DFT results

With r2SCAN, we obtain for Ti2FePt2CuAl2 [P-4m2] a G of 65.5 GPa, an elastic modulus of 175 GPa, a transverse contraction ratio of 0.34, a theoretical density of 9.67 g/cc, a modulus of hydrostatic compression of 178 GPa and a universal anisotropic index of 1.6.

With r2SCAN, we obtain for the Ba-Sr-Al compound BaSr2Al [P4mm] a G of 11.7 GPa, an elastic modulus of 28.3 GPa, a transverse contraction ratio of 0.21, a theoretical density of 3.08 g/cc, a modulus of hydrostatic compression of 16.0 GPa and a universal anisotropic index of 0.12.

Calculations on the calcium zirconium sulfide CaZrS3 [Pnma] with r2SCAN yield a G of 33.6 GPa, an elastic modulus of 87.4 GPa, a transverse contraction ratio of 0.30, a theoretical density of 3.62 g/cc, a modulus of hydrostatic compression of 72.6 GPa and a universal anisotropic index of 0.58.

With r2SCAN, we obtain for the titanium tantalum phosphide Ti2TaP [Cmcm] a G of 96.3 GPa, an elastic modulus of 246 GPa, a transverse contraction ratio of 0.28, a theoretical density of 8.27 g/cc, a modulus of hydrostatic compression of 182 GPa and a universal anisotropic index of 0.13.

With r2SCAN, we obtain for the barium gallium antimonide Ba5Ga5Sb [P-6m2] a G of 22.2 GPa, an elastic modulus of 54.6 GPa, a transverse contraction ratio of 0.23, a theoretical density of 5.65 g/cc, a modulus of hydrostatic compression of 33.4 GPa and a universal anisotropic index of 0.10.

Calculations on CaZnGe2N4 [I-4] with r2SCAN yield a G of 59.6 GPa, an elastic modulus of 157 GPa, a transverse contraction ratio of 0.32, a theoretical density of 5.12 g/cc, a modulus of hydrostatic compression of 131 GPa and a universal anisotropic index of 3.8.

With r2SCAN, we obtain for the silver iron tin selenide Ag2FeSn3Se8 [R-3m] a G of 19.9 GPa, an elastic modulus of 53.7 GPa, a transverse contraction ratio of 0.35, a theoretical density of 5.94 g/cc, a modulus of hydrostatic compression of 58.8 GPa and a universal anisotropic index of 1.3.

With r2SCAN, we obtain for the yttrium ruthenium germanide Y2RuGe2 [C2/m] a G of 58.5 GPa, an elastic modulus of 148 GPa, a transverse contraction ratio of 0.26, a theoretical density of 6.83 g/cc, a modulus of hydrostatic compression of 103 GPa and a universal anisotropic index of 0.19.

With r2SCAN, we obtain for Mg3Al8 [C2/m] a G of 36.2 GPa, an elastic modulus of 93.1 GPa, a transverse contraction ratio of 0.29, a theoretical density of 2.49 g/cc, a modulus of hydrostatic compression of 72.2 GPa and a universal anisotropic index of 0.30.

With r2SCAN+rVV10, we obtain for TaNi2Te2Se [P21/m] a G of 17.7 GPa, an elastic modulus of 45.4 GPa, a transverse contraction ratio of 0.28, a theoretical density of 7.91 g/cc, a modulus of hydrostatic compression of 27.4 GPa and a universal anisotropic index of 4.5.

With r2SCAN+rVV10, we obtain for the hafnium vanadium selenide HfVSe4 [C2/m] a G of 21.4 GPa, an elastic modulus of 53.5 GPa, a transverse contraction ratio of 0.25, a theoretical density of 6.59 g/cc, a modulus of hydrostatic compression of 30.1 GPa and a universal anisotropic index of 2.4.

With r2SCAN, we obtain for BaB6 [Pm-3m] a G of 139 GPa, an elastic modulus of 319 GPa, a transverse contraction ratio of 0.15, a theoretical density of 4.32 g/cc, a modulus of hydrostatic compression of 150 GPa and a universal anisotropic index of 0.28. Measurements on BaB6 (Pm-3m) find a Young's modulus of 385 GPa (CaB6 type) and a density of 4.25 g/cm³ (X-ray density).

With r2SCAN, we obtain for the hafnium zirconium carbide HfZr2C2 [C2/c] a G of 116 GPa, an elastic modulus of 284 GPa, a transverse contraction ratio of 0.22, a theoretical density of 8.26 g/cc, a modulus of hydrostatic compression of 169 GPa and a universal anisotropic index of 0.23.

With r2SCAN, we obtain for the vanadium rhodium arsenide VRhAs [Pnma] a G of 87.1 GPa, an elastic modulus of 223 GPa, a transverse contraction ratio of 0.28, a theoretical density of 8.62 g/cc, a modulus of hydrostatic compression of 168 GPa and a universal anisotropic index of 0.11.

With r2SCAN+U+rVV10, we obtain for FeOF3 [P-1] a G of 18.3 GPa, an elastic modulus of 45.3 GPa, a transverse contraction ratio of 0.24, a theoretical density of 2.85 g/cc, a modulus of hydrostatic compression of 9.9 GPa and a universal anisotropic index of 20.

With r2SCAN+rVV10, we obtain for C6H6N9Na3O3 [P-62c] a G of 14.9 GPa, an elastic modulus of 38.7 GPa, a transverse contraction ratio of 0.29, a theoretical density of 1.86 g/cc, a modulus of hydrostatic compression of 29.0 GPa and a universal anisotropic index of 2.4.

With r2SCAN, we obtain for the Mg-Cu-Au compound Mg8CuAu2 [C2/m] a G of 29.0 GPa, an elastic modulus of 74.5 GPa, a transverse contraction ratio of 0.29, a theoretical density of 5.12 g/cc, a modulus of hydrostatic compression of 57.3 GPa and a universal anisotropic index of 0.62.

Calculations on the barium bismuth iron oxide Ba3BiFe2O9 [P-3m1] with r2SCAN+U yield a G of 84.3 GPa, an elastic modulus of 211 GPa, a transverse contraction ratio of 0.25, a theoretical density of 7.17 g/cc, a modulus of hydrostatic compression of 143 GPa and a universal anisotropic index of 0.22.

With r2SCAN+U, we obtain for LaTiSiO5 [C2/c] a G of 49.8 GPa, an elastic modulus of 134 GPa, a transverse contraction ratio of 0.34, a theoretical density of 4.91 g/cc, a modulus of hydrostatic compression of 138 GPa and a universal anisotropic index of 4.2.

Calculations on HgZnTe2 [I-42d] with r2SCAN+rVV10 yield a G of 18.7 GPa, an elastic modulus of 49.5 GPa, a transverse contraction ratio of 0.33, a theoretical density of 6.94 g/cc, a modulus of hydrostatic compression of 47.6 GPa and a universal anisotropic index of 0.92.

With r2SCAN, we obtain for Zn3B7O13F boracite a G of 94.7 GPa, an elastic modulus of 235 GPa, a transverse contraction ratio of 0.24, a theoretical density of 3.79 g/cc, a modulus of hydrostatic compression of 151 GPa and a universal anisotropic index of 0.11.

Calculations on CuIn2AsS2 [I-4m2] with r2SCAN yield a G of 26.5 GPa, an elastic modulus of 70.2 GPa, a transverse contraction ratio of 0.32, a theoretical density of 5.08 g/cc, a modulus of hydrostatic compression of 66.4 GPa and a universal anisotropic index of 0.89.

Calculations on the calcium silver silicide Ca2AgSi2 [C2/m] with r2SCAN yield a G of 40.8 GPa, an elastic modulus of 99.6 GPa, a transverse contraction ratio of 0.22, a theoretical density of 3.68 g/cc, a modulus of hydrostatic compression of 58.5 GPa and a universal anisotropic index of 0.23.

With r2SCAN, we obtain for LaYS2F2 [P4mm] a G of 50.4 GPa, an elastic modulus of 130 GPa, a transverse contraction ratio of 0.29, a theoretical density of 5.16 g/cc, a modulus of hydrostatic compression of 105 GPa and a universal anisotropic index of 0.10.